## Si(110) covered with hydrogen except at the reacting site, band of the Si-H stretch of SiH bonded to three Si (one mode per cell) at the reacting site before the step SiH2Cl* → SiH* + HCl(g) (at two bonded surface atoms (Ge-SiH2Cl and Ge-H)), 1.3 nm² supercell
GGA-PBEsol results
remark: not checked against measurements; rough, from few k-points
integrated IR absorption intensity per cell, summed over both in-plane polarisations: 150 km/mol